{"formula": "C8H9NO4S", "sg": "P-1, triclinic", "xc": "r2SCAN+rVV10", "electrons per atom (filled shells, C 2p)": 2.8, "band centre from the valence band top (filled shells, C 2p) [eV]": -5.02, "electrons per atom (filled shells, H 1s)": 0.6, "band centre from the valence band top (filled shells, H 1s) [eV]": -6.15, "electrons per atom (filled shells, O 2p)": 4.7, "band centre from the valence band top (filled shells, O 2p) [eV]": -4.08}
{"formula": "C15H9NO4", "sg": "P-1", "xc": "r2SCAN+rVV10", "field gradient Vzz (N) [×10²¹ V/m²]": -2.36, "field gradient's asymmetry (N)": 0.23, "quadrupole coupling size (N) [MHz]": 1.17, "highest NQR line (N) [MHz]": 0.942}